We ran rev-vdW-DF2//r2SCAN+rVV10 on the reaction HF(g) → HF(surface, split or whole) on α-Al₂O₃ (0001), hydroxylated to 15.3 bridging OH per nm², with 0.7 HF adsorbed per nm² (1.37 nm² supercell) (remark: not checked against measurements; a rebuilt layer, which a real surface needn't reach) and found that its mean reaction energy (from zero up to this coverage) is -1.29 eV.
When the gas-phase reaction Al(EtCp)I2 → AlI2 + EtCp is calculated with CCSD(T)//PBE0-D3(BJ) (remark: not checked against measurements), the reaction enthalpy at 298 K is 323.6 kJ/mol.
When cerium-doped HfO₂, monoclinic P21/c polymorph, 6.25% cation-site doping (zero external stress, random alloy modelled by one Hf₃₀Ce₂O₆₄ SQS) is calculated with LDA (remark: not checked against measurements), the energy relative to the polar Pca21 phase is -32.8 meV per formula unit.
We ran rev-vdW-DF2 with HSE06 band edges on carbon replacing phosphorus (C_P) in cubic BP (Δμi = 0 for all elements, relative to the elemental phases) (remark: not checked against measurements) and found that its formation energy with Fermi level in mid gap is 1.81 eV and its most stable charge with Fermi level in mid gap is -1 e.
When the reaction O-H* + Ru(EtCp)2 → O-Ru(EtCp)* + EtCpH (Ru(EtCp)2 = bis(ethylcyclopentadienyl)ruthenium) at a full inhibitor layer of 3-hexyne (bound by hexyne + H* → C6H11*; 2.7 per nm²), less one molecule per cell, on amorphous TiO₂ with 4.1 OH/nm² (surface cell area 1.46 nm²) is calculated with optB88-vdW//r2SCAN+rVV10 (remark: not checked against measurements; an unconfirmed saddle; one patch of a glass that a learned potential made), the transition-state energy (relative to the separated reactants) is 0.68 eV, the activation barrier (from the adsorbed state) is 2.06 eV and the shift of the transition-state energy by the inhibitor (inhibited less uninhibited surface, each at its best site) is 0.65 eV.
When the gas-phase reaction Ru(EtCp)2 → Ru(EtCp) + EtCp is calculated with PBE0-D3(BJ), the shortest Ru-C distance to the leaving ligand in the reactant is 2.169 Å, the longest Ru-C distance to the leaving ligand in the reactant is 2.181 Å, the total Wiberg-Mayer bond order to the leaving ligand is 1.71, the Bader charge on the leaving ligand in the reactant is -0.30 e and the electronic dissociation energy to unrelaxed fragments is 623 kJ/mol.
When the reaction Mo(N(CH3)2)3(NH)* → Mo(N(CH3)2)3* + NH* on Mo/N-terminated β-Mo2N(001) is calculated with RPBE//rev-vdW-DF2, the activation barrier from the adsorbed reactant is 0.96 eV.
When an isolated neutral Ge–In atom pair (lowest electronic state found, classical scattering, repulsive part of the potential, vs. center-of-mass energy) is calculated with scalar-relativistic PBE0 (remark: not checked against measurements; the basis may hold a barely bound electron too tightly), the momentum-transfer cross section (at 3000 eV) is 0.845 Å².